r²SCAN gives Be3CoSc2 (R-3m, No. 166) a net magnetization of 0.13 μ_B/atom.
r2SCAN+U gives TiAlBO5 (Pnnm, No. 58) a net magnetization of 0.00 μ_B/atom.
r²SCAN predicts that HfInN2 (R-3m, No. 166) has a net magnetization of 0.00 μ_B/atom.
r²SCAN gives Cu7Mn (C2/m, No. 12) (remark: the magnetic order is undecided) a net magnetization of 0.51 μ_B/atom.